* Y4InGa3Al8 (I4/mmm): LDA (remark: doubtful: it includes the strain energy of another functional's geometry) formation energy -0.49 eV/atom
* Ga6Se5S (Cm), sheet, 1 layer: rVV10 formation energy -0.52 eV/atom
* Y2NiAl4Si2 (I4/mmm): PET-OMat-S (machine-learned potential) formation energy -0.61 eV/atom
* Ta3Al2C (P4132): LDA formation energy -0.48 eV/atom
* CsRb3OBr2 (Immm): HSE06 formation energy -1.49 eV/atom
* Pd4Fe7PtCo4Ni4 (I4mm): PET-OMat-S (machine-learned potential) formation energy -0.05 eV/atom
* ordered Ge0.75Si0.25 (I-42d): LDA (remark: doubtful: it includes the strain energy of another functional's geometry) formation energy 0.02 eV/atom
* PdSnTeSe3 (P2_1): MS-B86bl (remark: doubtful: it includes the strain energy of another functional's geometry) formation energy -0.15 eV/atom
* Ti2CoIn (C2/m): BEEF-vdW (remark: doubtful: it includes the strain energy of another functional's geometry) formation energy -0.23 eV/atom
* C15 TiCo2 (Fd-3m): LDA (remark: doubtful: it includes the strain energy of another functional's geometry) formation energy -0.35 eV/atom
* Mg2AlNb6C3 (Cm): WC (remark: doubtful: it includes the strain energy of another functional's geometry) formation energy -0.43 eV/atom
* Ga3Al5P5As3 (Cm): r2SCAN formation energy -0.62 eV/atom
* TaVO5 (Pnma): r2SCAN formation energy -2.83 eV/atom
* Mg4PdPtCu6 (R-3m): BEEF-vdW (remark: doubtful: it includes the strain energy of another functional's geometry) formation energy -0.29 eV/atom
* Ni3AgAl4 (P4/mmm): PBEsol formation energy -0.53 eV/atom
* Au2AgZn4 (R-3m): r2SCAN+SOC (remark: doubtful: it includes the strain energy of another functional's geometry) formation energy -0.18 eV/atom
* PtCuAl (F-43m): HSE06 (remark: doubtful: it includes the strain energy of another functional's geometry) formation energy -0.50 eV/atom
* Sr2SnPbH12 (R-3): PBEsol formation energy 0.05 eV/atom
* Ca3Hf2TaN6 (C2/m): HSE06 (remark: doubtful: it includes the strain energy of another functional's geometry) formation energy -1.52 eV/atom
* BaPd5Au7 (Imm2): LDA (remark: doubtful: it includes the strain energy of another functional's geometry) formation energy -0.18 eV/atom
* ordered Mg0.5Zn0.5GeP2 (I-4): PET-OMat-S (machine-learned potential) formation energy -0.26 eV/atom
* Ca5Pd2 (C2/c): r2SCAN formation energy -0.49 eV/atom
* ScTi2Ru3 (P4/mmm): HSE06 (remark: doubtful: it includes the strain energy of another functional's geometry) formation energy -0.94 eV/atom
* TiC2O6 (P2_1/c): LDA (remark: doubtful: it includes the strain energy of another functional's geometry) formation energy -2.13 eV/atom